When a (010) slab of MnPd$_{3}$Pt$_{2}$ intermetallic [Cmmm] (outermost layer PdPt, subsurface MnPd) is calculated with r²SCAN, the outer atoms move out from slab middle (Pd) is 0.03 Å and the outer atoms move out from slab middle (Pt) is -0.09 Å. We ran r²SCAN on a L12 TiPt$_{3}$(111) slab [Pm-3m] (outermost layer TiPt$_{3}$, subsurface TiPt$_{3}$) and found that its outer atoms move out from slab middle (Ti) is -0.13 Å and its outer atoms move out from slab middle (Pt) is 0.01 Å. We ran r²SCAN on a (101) slab of tetragonal strontium molybdate(VI) (outermost layer Sr, subsurface O) and found that its outer atoms move out from slab middle (Sr) is -0.28 Å. We ran r²SCAN on the (100) surface of CoPd8 [I4/mmm] (ending in 3 Pd over CoPd2) and found that its outer atoms move out from slab middle (Pd) is -0.06 Å. When the (110) surface of KSb4F13 [I-4] (ending in half a plane of K over F) is calculated with r²SCAN, the outer atoms move out from slab middle (K) is -0.55 Å. When a cadmium carbodiimide(01-12) slab [R-3m] (outermost layer N, subsurface CdC) is calculated with r²SCAN, the outer atoms move out from slab middle (N) is -0.13 Å. When a (101) slab of Tb$_{2}$FeGa$_{8}$ intermetallic [P4/mmm] (outermost layer a half-occupied layer of Ga, subsurface Ga and Tb) is calculated with r²SCAN, the outer atoms move out from slab middle (Ga) is -0.18 Å. When a (001) slab of neptunium selenide Np$_{2}$Se$_{5}$ [P4$_{2}$/nmc] (outermost layer 2 Se, subsurface Np) is calculated with r²SCAN, the outer atoms move out from slab middle (Se) is 0.16 Å.